Zn2Ga2Al3 (space group C2/m) by DFT-PBEsol → incompressibility 73 GPa
V₄AuCuC₂ (space group P6̄m2) by PET-OMAD-S (machine-learned potential) → incompressibility 189 GPa
Ag₃AuSn₂S₄Te₂ (space group P1) by PET-OMAD-S+D3(BJ) (machine-learned potential) → incompressibility 35 GPa
Ru₃Co₂Ni₂ (space group Cm) by MACE-MPA-0 (machine-learned potential) → incompressibility 237 GPa
MoCo₂Pt (space group I4̄m2) by DFT-PBEsol → incompressibility 280 GPa
Cu₃Al₄ (space group R3m) by PET-OMat-S (machine-learned potential) → incompressibility 106 GPa
ordered Hf₀.₂₅Zr₀.₇₅NiGe (space group Pm) by PET-OMat-S (machine-learned potential) → incompressibility 149 GPa
WMoAl2 (space group P4mm) by DFT-PBEsol → incompressibility 187 GPa
Sr₂CaPdAl₃Ge₂ (space group Amm2) by DFT (r2SCAN) → incompressibility 61 GPa
ordered TaSe₀.₂₅S₁.₇₅ (space group R3m) by rVV10 → incompressibility 46 GPa
Ba5SrO6 (space group C2/m) by SevenNet-0 (machine-learned potential) → incompressibility 67 GPa
NbMoCr₂C₂ (space group P4mm) by DFT-PBEsol → incompressibility 288 GPa
AgCuGa₂Te₂Se₂ (space group C2) by DFT (r2SCAN) → incompressibility 56 GPa
ZnCd₅Se₃TeS₂ (space group Pm) by Stillinger-Weber (force field) → incompressibility 57 GPa
V₇Sn (space group I4/mmm) by DFT-PBEsol → incompressibility 184 GPa
ZrTiCuAu₃ (space group Imm2) by PET-OMat-S (machine-learned potential) → incompressibility 140 GPa